Simulation summary

Compound, Case, Method, Remark, Result
amorphous oxide with a metal composition of In:Ga:Zn = 5:1:6, "O atom (bonded to 1 In and 3 Zn; 3.32 Å from the defect) at interstitial H (charge +1; as a hydroxyl; nearest metals Zn at 2.4 Å, Ga at 2.5 Å, In at 2.7 Å, In at 2.7 Å and In at 3.0 Å)", HSE06 on r2SCAN geometries, such values missed their lab check; a learned potential made the glass; includes a lasting rearrangement of the glass, quadrupole coupling C_Q of ¹⁷O -3.53 MHz
amorphous oxide with a metal composition of In:Ga:Zn = 2:1:1, "O atom (bonded to 1 In and 2 Ga; 3.66 Å from the defect) at an O vacancy with one H 3.7 Å away (charge -1; as H on metal; the missing O was bonded to 1 In, 1 Ga and 1 Zn; the metals nearest to the vacant site are In at 2.2 Å, In at 2.6 Å, Ga at 3.3 Å, Zn at 3.6 Å and Ga at 3.8 Å)", LAK on r2SCAN geometries, "such values missed their lab check; a learned potential made the glass; it may ionize in a larger cell; metals trap two of the electrons, and in HSE06 such forms are almost never as stable as charge +1; includes a lasting rearrangement of the glass", quadrupole coupling C_Q of ¹⁷O 5.10 MHz
amorphous GaZnO_x (Ga/Zn = 5/1), "O atom (bonded to 3 Ga at 1.83 to 2.05 Å), defect-free, quenched sample 6", LAK on r2SCAN geometries, such values missed their lab check; a learned potential made the glass, quadrupole coupling C_Q of ¹⁷O 5.44 MHz
amorphous GaZnO_x (Ga/Zn = 1/2), "O atom (bonded to 4 Zn at 1.95 to 2.03 Å), defect-free, quenched sample 6", LAK on r2SCAN geometries, such values missed their lab check; a learned potential made the glass, quadrupole coupling C_Q of ¹⁷O -1.44 MHz
amorphous oxide with a metal composition of In:Ga:Zn = 2:1:2, "O atom (bonded to 2 In and 2 Zn; 3.44 Å from the defect) at an O vacancy (charge 0; the missing O was bonded to 2 Ga and 1 Zn; nearest metals Ga at 1.3 Å, Zn at 1.9 Å, Ga at 2.7 Å, Zn at 2.8 Å and In at 3.4 Å)", HSE06 on r2SCAN geometries, such values missed their lab check; a learned potential made the glass; includes a lasting rearrangement of the glass, quadrupole coupling C_Q of ¹⁷O -2.53 MHz
amorphous oxide with a metal composition of In:Ga:Zn = 2:1:3, "O atom (bonded to 2 In and 2 Zn; 2.84 Å from the defect) at interstitial H (charge +1; as a hydroxyl; nearest metals In at 2.5 Å, Zn at 2.6 Å, In at 2.6 Å, Zn at 2.7 Å and Zn at 2.8 Å)", LAK on r2SCAN geometries, such values missed their lab check; a learned potential made the glass, quadrupole coupling C_Q of ¹⁷O -3.40 MHz
amorphous oxide with a metal composition of In:Ga:Zn = 1:3:6, "O atom (bonded to 2 In and 1 Zn at 1.95 to 2.13 Å), defect-free, quenched sample 7", LAK on r2SCAN geometries, such values missed their lab check; a learned potential made the glass, quadrupole coupling C_Q of ¹⁷O 2.22 MHz
amorphous oxide with a metal composition of In:Ga:Zn = 1:4:1, "O atom (bonded to 2 In and 1 Ga; 3.01 Å from the defect) at interstitial H (charge +1; as a hydroxyl; nearest metals Ga at 2.4 Å, Ga at 2.6 Å, In at 2.6 Å, Zn at 2.8 Å and In at 3.3 Å)", r2SCAN, such values missed their lab check; a learned potential made the glass; includes a lasting rearrangement of the glass, quadrupole coupling C_Q of ¹⁷O 5.95 MHz; field-gradient asymmetry η 0.12